| Compound | Symmetry | Theory | Result | measured |
|---|---|---|---|---|
| rhombohedral palladium germanide (Pd3Ge4) | R-3m, #166 | r2SCAN | density 8.31 g/cm³; energy above competing phases 125 meV/atom; cohesive energy 4.21 eV/atom; states at Fermi level 0.36 per eV per atom | - |
| orthorhombic intermetallic Zr2Pd | Cmcm, #63 | r2SCAN | density 8.01 g/cm³; energy above competing phases 106 meV/atom; cohesive energy 5.54 eV/atom; states at Fermi level 1.00 per eV per atom | Zr2Pd (amorphous): density = 7.84 g/cm³ (melt-spun metallic glass, nominal composition) |
| tetragonal intermetallic ErV4Al8 | I4/mmm, #139 | r2SCAN | density 4.48 g/cm³; states at Fermi level 0.23 per eV per atom | - |
| cubic barium hafnium iridium oxide (Ba2HfIrO6) | Fm-3m, #225 | r2SCAN | density 9.00 g/cm³; energy above competing phases 11 meV/atom; cohesive energy 6.21 eV/atom; states at Fermi level 0.36 per eV per atom | - |
| tetragonal AgGaGeSe4 | I-4, #82 | r2SCAN | density 5.26 g/cm³; energy above competing phases -7 meV/atom; cohesive energy 3.26 eV/atom | AgGaGeSe4 (tetragonal, I-42d): density = 5.389 g/cm³ (calculated from X-ray cell) |
| orthorhombic AgSbTe | Pnma, #62 | r2SCAN+rVV10 | density 6.06 g/cm³; energy above competing phases 64 meV/atom; cohesive energy 2.84 eV/atom; states at Fermi level 0.08 per eV per atom | - |
| orthorhombic BaCl2O8 | Fddd, #70 | r2SCAN+rVV10 | density 3.75 g/cm³; energy above competing phases 57 meV/atom; cohesive energy 3.33 eV/atom | BaCl2O8 (hexagonal): density = 3.681 g/cm³ (298 K) |
| Sr3CaO4 | Cmmm | r2SCAN | density 4.67 g/cm³; energy above competing phases 27 meV/atom; cohesive energy 5.36 eV/atom | - |
| rhombohedral AlBiO3 | - | r2SCAN+rVV10 | density 8.59 g/cm³; energy above competing phases 29 meV/atom; cohesive energy 5.29 eV/atom | density = 8.201 g/cm³ (perovskite, from unit-cell volume) |
| ilmenite-type GeO3Zn | - | optB86b-vdW | density 6.14 g/cm³; energy above competing phases 14 meV/atom | - |
| hexagonal barium tin oxide (BaSn3O4) | P-62c, #190 | r2SCAN | density 5.93 g/cm³; energy above competing phases 33 meV/atom; cohesive energy 4.75 eV/atom | - |
| tetragonal calcium lanthanum nitride (CaLaN4) | I41/amd, #141 | r2SCAN | density 4.74 g/cm³; energy above competing phases 57 meV/atom; cohesive energy 4.98 eV/atom; states at Fermi level 0.49 per eV per atom | - |
| monoclinic GeMgO8P2 | C2/m, #12 | r2SCAN | density 3.79 g/cm³; energy above competing phases 29 meV/atom; cohesive energy 5.30 eV/atom | - |
| half-Heusler PtSbSc | F-43m, #216 | r2SCAN | density 9.38 g/cm³; energy above competing phases -265 meV/atom; cohesive energy 5.39 eV/atom | - |
| ZrO2 | Pca21 | r2SCAN | density 5.98 g/cm³; energy above competing phases 17 meV/atom; cohesive energy 7.50 eV/atom | ZrO2 (phase not stated): density = 6.1 g/cm³ (ceramic, approximate value), cohesive energy = 7.6 eV per atom |
| orthorhombic barium gadolinium selenide (BaGd2Se4) | Pnma, #62 | r2SCAN | density 6.12 g/cm³; energy above competing phases -61 meV/atom; cohesive energy 5.16 eV/atom | density = 6.21 g/cm³ (CaFe2O4 type, X-ray density) |